Computed values

When the reaction Ge2H6(g) + Cl* → GeH3* + GeH3Cl(g) (exchange with a surface group; the two bonds swap partners) at a surface Sn atom next to Ge on Ge(001) surface with a 2×1 surface unit cell and Cl termination (2.56 nm² surface cell) is calculated with RPBE//r2SCAN+rVV10 (remark: not checked against measurements; other bonds change too), the activation barrier, largest rise from a minimum to a saddle is 1.35 eV, the apparent activation energy (TS relative to the separated reactants) is 1.98 eV, the reverse reaction barrier, largest minimum-to-saddle-point rise is 1.29 eV and the overall kinetic barrier for reaction and desorption (largest cumulative climb between any state and a later one) is 1.98 eV.